## rutile-type TiO₂ with 2 substitutional Al on the Ti sublattice and 1 vacancy on the O sublattice per 16-formula-unit cell, one quasi-random cell, stress-free, space group Cm, the ideal rutile cell's axes a ≤ b
DFT (LDA) results
remark: the same calculation in r2SCAN+rVV10 missed its lab check; the cell is polar, so this may be a frozen ferroelectric's response; undoped rutile TiO2 comes out much too soft
soft phonon frequency for polarization along a: 70 1/cm
ω_soft (E ∥ b): 70 1/cm
soft-mode frequency along the c axis: 88 1/cm
fraction of the a-axis ionic permittivity due to the soft mode: 0.47
soft-mode fraction of the ionic dielectric constant along b: 0.47
soft-mode share of the c-axis lattice permittivity: 0.14

## rutile-type TiO₂ with 2 substitutional Y on the Ti sublattice and 1 vacancy on the O sublattice per 8-formula-unit cell, lowest arrangement found, (110) film clamped to the lattice of SnO2, space group Imm2, the ideal rutile cell's axes a ≤ b
DFT-PBEsol results
remark: the same calculation in PBEsol on the r2SCAN+rVV10 structure missed its lab check; for one orientation of the dopants
ε_∞,aa: 5.40
bb component of the electronic dielectric tensor: 5.40
ε_∞ (E ∥ c): 5.96

## gas-phase reaction [La(OSiMe3)3]2 → 2 La(OSiMe3)3
ωB97M(2)//PBE0-D3(BJ) results
remark: not checked against measurements
reaction enthalpy for dissociation at 298 K: 258.2 kJ mol⁻¹

## zinc-blende GaAs (space group F-43m), Si on Ga's site next to a vacancy of As, net spin 0 μB at charge +2 and 1 μB at charge +1, in a metastable form at charge +2
HISS results
remark: one charge is never the lowest (negative U); the pair isn't bound at some charges
mass-weighted atomic displacement between the relaxed +2 and +1 charge states: 12.30 amu^½ Å
largest atomic displacement between the +2 and +1 charge states: 0.90 Å

## CH₂CHCH adsorbed on the Hf/N termination of HfN(100)
optB88-vdW//rev-vdW-DF2 results
remark: the same calculation in rev-vdW-DF2 missed its lab check
E_form using CH₄ gas and H₂ gas as references: 2.42 eV

## surface reaction IrF₄_ads → IrF₃_ads + F_ads on IrAl(110), Al/Ir termination
harmonic transition-state theory on RPBE//rev-vdW-DF2 results
remark: the saddle has no imaginary mode on a rigid slab; further bonds break past the saddle
lg(k_fwd/s⁻¹) at 200 °C: 7.9
lg(k_fwd/s⁻¹) at 300 °C: 9.0
lg(k_fwd/s⁻¹) at 400 °C: 9.8
log10 of the site-normalized backward rate constant in s⁻¹ at unit coverages, 300 °C: 3.2

## a-In–Ga–Zn–O with cation ratio In:Ga:Zn = 3:1:1, O atom (bonded to 1 In, 1 Ga and 1 Zn; to 2 In, 1 Ga and 1 Zn without the defect; 2.60 Å from the defect) at an O vacancy holding one H (charge +1; as H on metal; the missing O was bonded to 2 In and 2 Zn; nearest metals Zn at 1.8 Å, In at 2.2 Å, Zn at 2.6 Å, In at 3.1 Å and Ga at 3.1 Å)
DFT (r2SCAN) results
remark: not checked against measurements; a learned potential made the glass; without the cell's charged background, about 0.2 eV higher per unit of positive charge; with the core hole its sign may differ
O 1s binding energy shift in the initial-state approximation, relative to the O mean in the pristine film: 0.07 eV
defect-induced initial-state shift in the O 1s binding energy of the same atom: -0.06 eV

## a-In–Ga–Zn–O with cation ratio In:Ga:Zn = 2:3:1, In atom (bonded to 5 O; 3.41 Å from the defect) at interstitial H (charge +1; as a hydroxyl; nearest metals Ga at 2.4 Å, Zn at 2.8 Å, In at 2.8 Å, In at 3.4 Å and In at 3.5 Å)
LAK on r2SCAN geometries results
remark: such values missed their lab check, which had only other elements; a learned potential made the glass
¹¹⁵In C_Q: -290 MHz

## electron-attachment-induced dissociation of gaseous OsO into Os⁻ and a neutral oxygen atom
ωB97M-V//ωB97X-D3(BJ) results
remark: not checked against measurements; a ground state's spin is unsure; spin-contaminated; lacks the spin-orbit correction
thermochemical threshold E_th(0 K): 4.04 eV

## Co-doped polar orthorhombic Hf₀.₅Zr₀.₅O₂ (Pca2₁) with Co on 3.12% of cation sites and charge-compensating vacancies on 1.56% of O sites, stress-free, one quasi-random Zr16Hf15CoO63 cell, uniform polarization reversal with oxygen crossing the cation planes, through Pbcm
DFT (r2SCAN) results
remark: not checked against measurements
ferroelectric switching energy barrier: 154.0 meV per formula unit
energy difference between the reversed and initial states at fixed dopant positions: 0.6 meV per formula unit
switched charge density along c divided by two (P_s): 67.6 μC/cm²

## HfO₂ on SiO₂/Si(110), Si atom (bonded to 4 O at 1.62 to 1.64 Å; 2.1 Å into the amorphous SiO2 from the Si/SiO2 interface at the channel's upper face) in a stack
hybrid DFT (HSE06) results
remark: one small model of the interface
ground-state IAO charge of Si: 1.80 e

## near-interface oxygen vacancy in a-Al₂O₃/a-SiO₂, 2.1 Å into the amorphous Al2O3 from interface 2, at a site bonded to 3 Al
hybrid DFT (HSE06) results
remark: one site in one model; includes a wider rearrangement of the stack; not converged with the cell's size; a lower structure may be missing; this method missed its lab check
effective correlation energy U_eff at charge state +1: -1.23 eV